First-principles data

Crystal & Symmetry & Case & Method & Remark & Result \\
\hline
TiB$_{2}$ & P6/mmm & Re$_\text{i}$ migration & r²SCAN & not checked against measurements; may not be converged with the cell's size & highest saddle-point energy along the Re diffusion path relative to bulk Re 13.72 eV \\
TaN & P$\bar{6}$2m & Be$_\text{i}$ migration & PBEsol on r2SCAN geometries & not checked against measurements; may not be converged with the cell's size & highest saddle-point energy along the Be diffusion path relative to bulk Be 5.70 eV \\